Simulation summary

LaHCl2 (space group R3m, rhombohedral), neutral La interstitial (La_i), 28 atoms/cell by HSE06+D3(BJ) => theoretical largest gap near EF 4.163 eV, theoretical HOMO-LUMO energy gap ΔEHL 0.817 eV, M_tot per cell 3 μ_B, highest spin moment of any atom 0.462 μ_B
SrPdTe (space group P6_3/mmc, hexagonal), neutral Pd antisite on the Te site (PdTe), 24 atoms/cell by HSE => theoretical largest gap near EF 0.320 eV, theoretical HOMO-LUMO energy gap ΔEHL 0.320 eV